DFT results

a collision-limit estimate on r2SCAN-D4//PBE0-D3(BJ) predicts that the gas-phase reaction AgCl(PEt3) → AgCl + PEt3 (remark: not checked against measurements) has an upper bound on log10(k∞/s⁻¹) at 200 °C of -5.0, an upper bound on log10(k∞/s⁻¹) at 300 °C of -0.9 and an upper bound on log10(k∞/s⁻¹) at 400 °C of 1.9.

a collision-limit estimate on r2SCAN-D4//PBE0-D3(BJ) gives the gas-phase reaction TaCl4(OiPr) → TaCl3(OiPr) + Cl (remark: not checked against measurements) an upper bound on log10(k∞/s⁻¹) at 200 °C of -25.2, an upper bound on log10(k∞/s⁻¹) at 300 °C of -17.8 and an upper bound on log10(k∞/s⁻¹) at 400 °C of -12.5.